Calculated properties

compound, space group, case, method, remark, conduction band minimum below the vacuum level [eV], experiment
Na5Cl4Br, C2/m, "(110) surface, 3.8 Å film", v2-sregTM, -, 2.28, -
cobalt phosphosulfide (CoPS), Pmn21, "(110)-oriented surface, 13.3 Å thick film", r2SCAN meta-GGA, -, 4.91, -
K2CaSn2S4, C2/m, "(010)-oriented surface, 8.1 Å thick film", DFT (PBEsol), -, 3.23, -
Ga3AlSeTe5, Cm, "(010)-oriented surface, 6.2 Å thick film", HSE06 hybrid DFT, -, 3.79, -
ThCu2P2, P-3m1, "(11-20)-oriented surface, 7.9 Å thick film", DFT (PBEsol), -, 3.38, -
MgZn2N2, P-3m1, "(10-11)-oriented surface, 7.7 Å thick film", r2SCAN+D3(BJ), -, 3.26, -
CuC4N2H4Cl2, -, "neutral chlorine vacancy (V_Cl) in a sheet, calculated in a cell of 26 atoms", WC, doubtful, 3.97, -
h-BN, P63/mmc, "sheet, 5 layers", r2SCAN meta-GGA, -, 1.25, "BN (cubic, F-43m): electron affinity = -0.3 eV"
Ba2AuP, Fm-3m, "(110)-oriented surface, 11.0 Å thick film", DFT (PBEsol), -, 2.36, -
LiH2N, -, "nickel atom occupying a lithium lattice site (Ni_Li) in a sheet, with 25% nickel", v2-sregTM, -, 3.15, -
In2PBi, I-42d, "(110)-oriented surface, 8.9 Å thick film", r2SCAN+SOC, -, 3.87, -
KTiPSe5, C2/m, "(001) surface, 13.1 Å film", DFT-LDA, -, 4.72, -
GaAlNP, Pmc21, "(110)-oriented surface, 15.2 Å thick film", DFT (PBEsol), -, 4.26, -
germanium telluride (GeTe), R-3m, "isolated sheet, number of layers: 3", r2SCAN+rVV10, -, 4.02, "GeTe (R3m): electron affinity = 4.2 eV (2e+20 carriers per cm³, from Al-Al2O3-GeTe junction, tunnelling)"
InGa3N2As2, Cm, "(010) surface, 9.0 Å film", r2SCAN+D3(BJ), -, 4.41, -
Li6S2Se, I4/mmm, "(101)-oriented surface, 4.0 Å thick film", DFT-LDA, -, 2.00, -
SrScAgSSe2, Cmcm, "(110)-oriented surface, 11.5 Å thick film", HISS, -, 2.94, -
SnSi8C, R3m, "(11-20)-oriented surface, 3.8 Å thick film", DFT (PBEsol), -, 4.43, -
strontium peroxide (SrO2), C2/c, "(010)-oriented surface, 5.7 Å thick film", r2SCAN meta-GGA, -, 1.03, -
CaIrO3-type NaCoF3, -, "(110)-oriented surface, 8.5 Å thick film", HSE06 hybrid DFT, -, 2.37, -
VNbO4, C2/m, "(110)-oriented surface, 3.7 Å thick film", r2SCAN+D3(BJ)-ATM, -, 4.42, -
antifluorite rubidium oxide, -, "(110)-oriented surface, 4.7 Å thick film", r2SCAN+SOC, -, 0.96, -
Ag3AuS2, Ibam, "(010)-oriented surface, 6.3 Å thick film", DFT (PBEsol), -, 3.47, -
scheelite strontium tungstate, I41/a, "(101)-oriented surface, 14.8 Å thick film", HLE16, -, 2.98, -
MnFe2F8, I-42m, "(101) surface, 8.7 Å film", r2SCAN meta-GGA, not the ground state, 7.36, -
InGeS3, P-31m, "sheet, 1 layer", r2SCAN+D3(BJ), -, 4.40, -
Li2BaSrBi2, P-3m1, "(11-20)-oriented surface, 9.9 Å thick film", BEEF-vdW, -, 3.00, -
potassium hexafluorophosphate (KPF6), R-3, "(11-20)-oriented surface, 14.6 Å thick film", HSE12s, -, 1.07, -
ZrWMoS6, -, isolated sheet, HISS, -, 5.94, -
zinc diphosphide (ZnP2), Pna21, "(100)-oriented surface, 9.2 Å thick film", DFT (PBEsol), -, 3.75, -
ordered CdSe0.5Te0.5, Pmn21, "(100)-oriented surface, 8.9 Å thick film", DFT (PBEsol), -, 4.09, -
GaAlTe3, Cc, "(010)-oriented surface, 6.3 Å thick film", DFT (PBEsol), -, 4.30, -